DFT results

r²SCAN predicts that MgOZr₃ (space group Cmcm, No. 63) has a rigidity modulus of 68 GPa and a Young's modulus E of 168 GPa.

r²SCAN predicts that La₅Sb₄Te (space group Immm, No. 71) has a formation energy of -1.63 eV atom⁻¹.

r²SCAN predicts that the Cl interstitial (Clᵢ) in N₄TaTi₄ (space group I4/m, No. 87) (remark: with one N atom pushed out of its site) has a volume occupied by a single inserted Cl atom of 13.3 Å³.

HSE06 gives MoPt₇S₈Sn₈ (space group P1, No. 1) a computed bandgap energy of 0.66 eV.

the study of doping limits (r²SCAN, against HSE06's band edges) predicts that stannite-type Cu₂MgSe₄Sn has a p-type doping limit relative to the valence band maximum of 0.22 eV and an n-type doping limit below the conduction band minimum of 0.23 eV.

r²SCAN gives a (001)-oriented surface of GaPSr (space group Pnma, No. 62) a surface energy σ of 0.27 J m⁻².

r²SCAN predicts that the (11-20) surface of Fe8Al (space group R-3) has a surface energy σ of 2.56 J m⁻².

PBEsol gives SSc₂ (space group P4/nmm, No. 129) a rigidity modulus of 46 GPa and a Young's modulus E of 115 GPa.